Calculated properties

When the (010) surface of GeSiC (space group Imm2) (5.1 Å film) is calculated with PBEsol, the mean density of states in a window of roughly ±0.2 eV centred on E_F is 0.419 states/eV per atom.

We ran PBE on the (11-20) surface of alpha-CTa2 (space group P-3m1) (4.6 Å film) and found that its mean density of states in a window of roughly ±0.2 eV centred on E_F is 0.766 states/eV per atom.

When a (100)-oriented PdPtSi2 surface (space group Pmn21, orthorhombic) (5.4 Å thick film) is calculated with PBE, the mean density of states in a window of roughly ±0.2 eV centred on E_F is 0.413 states/eV per atom.

When a (111)-oriented slab of HfIr3 (thickness of about 9 Å, with substitution of the outermost Hf by V) is calculated with LDA, the mean density of states in a window of roughly ±0.2 eV centred on E_F is 1.142 states/eV per atom.

We ran PBEsol on a (110)-oriented MgTaN2 surface (space group P4/mmm, tetragonal) (10.9 Å thick film) and found that its mean density of states in a window of roughly ±0.2 eV centred on E_F is 0.173 states/eV per atom.

We ran PBEsol on a (110)-oriented slab of ScAg (thickness of about 10 Å, with substitution of the outermost Sc by La) and found that its mean density of states in a window of roughly ±0.2 eV centred on E_F is 1.163 states/eV per atom.

When a sheet of HfZrS2Te2 (space group Pm) (1 layer) is calculated with optB88-vdW (remark: doubtful), the mean density of states in a window of roughly ±0.2 eV centred on E_F is 0.155 states/eV per atom.

We ran PBEsol on the (110) surface of Pt (space group Fm-3m) (7.0 Å film) and found that its mean density of states in a window of roughly ±0.2 eV centred on E_F is 1.931 states/eV per atom.

We ran r2SCAN+rVV10 on RhPb2 (space group I4/mcm, tetragonal) and found that its mean density of states in a window of roughly ±0.2 eV centred on E_F is 0.523 states/eV per atom.

We ran PBEsol on a (11-20)-oriented PdNi2 surface (space group P-3m1, trigonal) (6.5 Å thick film) and found that its mean density of states in a window of roughly ±0.2 eV centred on E_F is 1.766 states/eV per atom, its spin polarisation of the electronic states near the Fermi level is -74.78 % and its largest atomic spin magnetic moment is 0.864 Bohr magnetons.

We ran revPBE on a (100)-oriented Ni2GeSi surface (space group P21, monoclinic) (9.3 Å thick film) and found that its mean density of states in a window of roughly ±0.2 eV centred on E_F is 0.409 states/eV per atom.

When a (110)-oriented RhPd surface (space group P4/mmm, tetragonal) (7.7 Å thick film) is calculated with PBEsol, the mean density of states in a window of roughly ±0.2 eV centred on E_F is 1.823 states/eV per atom.